{"compound": "monoclinic BiLaO₁₂Ta₂Y₂", "space_group": "P2/c", "system": "partner: Ag(111)", "method": "r2SCAN", "work of adhesion to Ag(111) by r2SCAN [J/m²]": 1.22}
{"compound": "hexagonal NiSb₂Y₃Zr₃(101̄0) slab", "space_group": "P6̄2m", "system": "NM calculation", "method": "PBEsol", "surface energy [J/m²]": 1.24}
{"compound": "amorphous Si0.8Al0.2O1.38N0.35 on 4H-SiC", "method": "r2SCAN with hybrid band edges", "remark": "a learned potential made the glass; this method failed a lab check: barrier for electrons", "electron barrier [eV]": 2.27}
{"compound": "AlN (101̄0)/CsAgO (101) heterojunction, lattice match 3", "method": "r2SCAN+rVV10 with HSE06 band edges", "valence offset (film less substrate) [eV]": -0.835, "conduction offset (film less substrate) [eV]": 2.08}
{"compound": "Ir3Al on amorphous ZrO2", "method": "r2SCAN", "remark": "a learned potential made the glass", "work function of the parted electrode [eV]": 4.67, "unrelaxed work of separation [J/m²]": 2.50}
{"compound": "rhombohedral TeO₃ (tellurium trioxide)", "space_group": "R3̄c", "method": "derived from HSE06 and from an estimate of the branch point (r2SCAN+rVV10)", "shifted height of the branch point above the conduction-band bottom [eV]": 0.60}
{"compound": "Fm-3m Al(100) on Fd-3m ZnRh2O4(100)", "method": "r2SCAN+rVV10", "remark": "this method failed a lab check: work of separation", "work of separation [J/m²]": 5.11}
{"compound": "Al (111) deposited on CdO (100)", "method": "r2SCAN+rVV10", "remark": "this method failed a lab check: work of separation", "work of separation [J/m²]": 1.63}